Calculated properties

We ran r²SCAN+rVV10 on tetragonal Ti₂VMo₂ (I4/mmm) and found that its median-to-maximum ratio of the plasma frequencies along the three principal axes is 1, its total solar absorptance of a smooth, flat surface is 35 %, its visible light transmission (VLT) at 10 nm film thickness is 19 %, its plasmonic figure of merit −ε′/ε″ at 633 nm is 0.18, its 633 nm reflectivity is 61 % and its polarization contrast in reflectance at 633 nm is 0 points.

When tetragonal Ag₂CuAsTe₄ (I-4) is calculated with r²SCAN (remark: only rough, in a semimetal), the median-to-maximum ratio of the plasma frequencies along the three principal axes is 1.

When In2Bi (P63/mmc) is calculated with r²SCAN+rVV10, the median-to-maximum ratio of the plasma frequencies along the three principal axes is 1, the total solar absorptance of a smooth, flat surface is 21 %, the visible light transmission (VLT) at 10 nm film thickness is 11 %, the plasmonic figure of merit −ε′/ε″ at 1550 nm is 0.60, the 1550 nm reflectivity is 83 % and the polarization contrast in reflectance at 1550 nm is 2 points.

When tetragonal Ti₂NbBi (P4/mmm) is calculated with r²SCAN, the median-to-maximum ratio of the plasma frequencies along the three principal axes is 0.75, the total solar absorptance of a smooth, flat surface is 43 %, the visible light transmission (VLT) at 10 nm film thickness is 18 %, the plasmonic figure of merit −ε′/ε″ at 633 nm is 0.00, the 633 nm reflectivity is 53 % and the polarization contrast in reflectance at 633 nm is 7 points.